Computed values

| formula | symmetry | case | functional | result |
|---|---|---|---|---|
| cubic GaAs | - | phosphorus on the gallium site (P_Ga), 1-in-16 replacement | hybrid DFT (HSE06) | computed E_LUMO − E_HOMO 0.525 eV |
| Zn₃Mo₂O₉ | P2₁/m | lead on the molybdenum site (Pb_Mo) (site 2 of 2), 1-in-4 replacement | HISS | computed E_LUMO − E_HOMO 1.137 eV; total spin moment per cell 2 Bohr magnetons; largest local spin magnetic moment μ_spin 0.867 Bohr magnetons |